DFT results

At the r²SCAN level, Tm6IO12 in R-3, no. 148 shows a modulus of rigidity (G) of 77 GPa and a Young's modulus of elasticity of 200 GPa.

At the r²SCAN level, OsTi3 in Fm-3m, no. 225 shows a modulus of rigidity (G) of 66 GPa and a Young's modulus of elasticity of 177 GPa.

At the r²SCAN level, ZnMn3O7 in R-3 shows a modulus of rigidity (G) of 51 GPa and a Young's modulus of elasticity of 134 GPa.

At the r²SCAN level, tau7-Al3Fe2Si3 shows a modulus of rigidity (G) of 100 GPa and a Young's modulus of elasticity of 248 GPa.